1T-hafnium diselenide (P-3m1, #164) | rVV10 | volume: 26 Å³ per atom